{"compound": "YAg5", "space_group": "F-43m", "system": "neutral Y-on-Ag antisite (6-fold site), 24-atom cell, Ag-rich", "method": "MS1", "remark": "doubtful: it includes the strain energy of another functional's geometry", "formation energy E_f [eV]": 1.6}
{"compound": "monoclinic Y₈P₃S₄", "space_group": "No. 12", "system": "neutral Hᵢ, 30-atom cell, chemical potentials of the pure elements", "method": "r2SCAN+SOC", "formation energy E_f [eV]": -0.5}
{"compound": "rhombohedral RhCu₅", "space_group": "No. 155", "system": "neutral V_Rh, 24-atom simulation cell, Cu-rich chemical potentials", "method": "DFT-HSE06", "remark": "doubtful: it includes the strain energy of another functional's geometry", "formation energy E_f [eV]": 0.9}
{"compound": "InGaAl2P4", "space_group": "P2221", "system": "neutral P vacancy (next to 2 Al, 1 Ga and 1 In), 32-atom cell, from the pure elements", "method": "SCAN", "remark": "doubtful: it includes the strain energy of another functional's geometry", "formation energy E_f [eV]": 3.7}
{"compound": "orthorhombic GeSiN₂O", "space_group": "No. 25", "system": "neutral V_Ge, 40-atom cell, chemical potentials of the pure elements", "method": "DFT-r2SCAN", "formation energy E_f [eV]": 9.7}
{"compound": "tetragonal LaRuIrP₂", "space_group": "No. 129", "system": "neutral Hᵢ, 30-atom cell, chemical potentials of the pure elements", "method": "DFT-PBEsol", "formation energy E_f [eV]": 0.3}
{"compound": "hexagonal Hf₃Ti₂Pt₃", "space_group": "No. 193", "system": "neutral Bᵢ, 32-atom cell, chemical potentials of the pure elements", "method": "DFT (LDA)", "remark": "doubtful: it includes the strain energy of another functional's geometry", "formation energy E_f [eV]": -1.1}
{"compound": "tetragonal PtAu", "space_group": "No. 129", "system": "neutral V_Pt, 36-atom simulation cell, Pt-rich chemical potentials", "method": "r2SCAN+rVV10", "formation energy E_f [eV]": 1.0}